Simulation summary

Q: What does r2SCAN+rVV10 give for the reaction Hf-O + H2S → Hf-SH + H-O of one molecule with one Hf-O bond in HfSiO4 glass (post-reaction structure, one 2.09 Å bond selected for a low transition state, 6 O on the attacked Hf, 3 Hf on the leaving O, angles to that bond at O of 97° and 151°) (remark: a learned potential made the glass; other bonds change too; the attacked bond doesn't fully break)?
A: The Hf(attacked)–O(leaving) distance is 2.24 Å, the distance of the molecule's sulfur atom from the attacked hafnium atom is 2.77 Å, the distance between the S of the molecule and the transferred H is 2.00 Å and the distance between the leaving O and the transferred H is 1.02 Å.